| crystal | system | theory | remark | ²H QCC (C_Q) [MHz] | EFG tensor asymmetry |
|---|---|---|---|---|---|
| amorphous 1:3:2 indium-gallium-zinc oxide | H atom (of a hydroxyl; nearest O at 0.977 and 1.84 Å; its O has Zn at 1.94 Å (which has 5 O), In at 2.13 Å (4 O)) at interstitial H (charge -1; as a hydroxyl; nearest metals Zn at 2.3 Å, Zn at 2.4 Å, Ga at 2.6 Å, In at 2.6 Å and In at 3.0 Å) | HSE06 on r2SCAN geometries | such values missed their lab check, which had only other elements; a learned potential made the glass; metals trap two of the electrons, and in HSE06 such forms are almost never as stable as charge +1 | 0.251 | 0.07 |